DFT results

Within HSE06, Ti<sub>3</sub>SiO<sub>8</sub> (space group P3m1, no. 156) (remark: doubtful) is found to have an orientationally averaged effective hole mass (harmonic average) of 1.699 m_0.

Within r2SCAN+D3(BJ), Hf<sub>2</sub>SSe<sub>3</sub> (space group P2/m, no. 10) is found to have an orientationally averaged effective hole mass (harmonic average) of 0.288 m_0.